DFT results

When K₃OS₂ (P3, No. 143) (-1.6% biaxial strain in the (0001) plane) is calculated with GGA-PBE, the volume is 26.7 Å^3/atom.

We ran GGA-PBE on Mo3InSe3 (P63/m) (+3% uniaxial strain along [11-20]) and found that its volume is 23.3 Å^3/atom.